Computed values

With r2SCAN+rVV10, we obtain for 2H-MoTe2 (P63/mmc) substitutionally doped with tantalum to 2.6×10²⁰ cm⁻³ (2% of the molybdenum sites) (bulk layered host, neutral dopant superlattice, pristine r2SCAN+rVV10 lattice constants, dopant site symmetry -6m2) (remark: not checked against measurements) a mean Ta nearest-neighbour bond length of 2.763 angstrom, a displacement of the Ta atom from its ideal lattice site of 0.00 angstrom and an avg. NN bond length of the replaced host atom (undoped) of 2.722 angstrom. Calculations on Ta-doped cubic SrTiO3 (Pm-3m) with 3.7% of the Ti sites substituted (6.2×10²⁰ cm⁻³) (periodic array of neutral dopants, at the undoped r2SCAN lattice, site symmetry m-3m) with DFT (r2SCAN) (remark: not checked against measurements; forms that distort the whole host were lower) yield a mean Ta nearest-neighbour bond length of 1.964 angstrom, a displacement of the Ta atom from its ideal lattice site of 0.00 angstrom and an avg. NN bond length of the replaced host atom (undoped) of 1.953 angstrom.